Simulation summary

Ba3SrMg2Te2O12 (space group R3m) / r²SCAN (remark: signs depend on the cell's orientation) / r22 (electronic contribution) -0.05 pm/V / r33 (electronic contribution) 0.08 pm/V / r51 (electronic contribution) -0.03 pm/V / r13 (electronic contribution) -0.03 pm/V
CuPt2F12 (space group P-1) / r²SCAN+rVV10 / phonon free energy F_ph(50 K) 57 meV atom⁻¹ / phonon free energy F_ph(100 K) 55 meV atom⁻¹ / phonon free energy F_ph(200 K) 42 meV atom⁻¹ / phonon free energy F_ph(298 K) 22 meV atom⁻¹ / phonon free energy F_ph(600 K) -78 meV atom⁻¹ / phonon free energy F_ph(1000 K) -267 meV atom⁻¹